* Si on Te's site in free-standing monolayer 2H-MoTe2: r²SCAN+rVV10 (remark: such values missed their lab check) (0/-) CTL above the VBM 1.15 eV, (0/-) CTL below the CBM 0.03 eV, position of the 0/-1 defect transition level relative to E_vac -3.93 eV